low-density amorphous structure of InGaZnO4 at 5.53 grams per cubic centimetre, In atom (bonded to 5 O; 2.74 Å from the defect) at an O vacancy holding two H (charge +2; as one H on metal and a hydroxyl; the missing O was bonded to 2 In and 1 Zn; nearest metals In at 2.1 Å, In at 2.1 Å, Zn at 2.6 Å, Zn at 3.6 Å and Zn at 3.6 Å)
functional: LAK on r2SCAN geometries
remark: such values missed their lab check, which had only other elements; a learned potential made the glass; the sign means little, as η is near 1
¹¹⁵In quadrupolar coupling constant C_Q: 140 MHz